Q: What does HISS give for oxygen interstitial close to the amorphous Al2O3/amorphous In3GaZn2O8 interface (depth of 1.3 Å in amorphous Al2O3 from interface 1, 2 O neighbor(s) in charge state +2, 3 Al neighbor(s) in charge state -2, EF = E_VBM of a-In3GaZn2O8, referenced to molecular O2) (remark: one site in one model; includes a wider rearrangement of the stack; not converged with the cell's size; its depth differs with its charge; not checked against measurements)?
A: The E_f (q = +2) is -0.71 eV.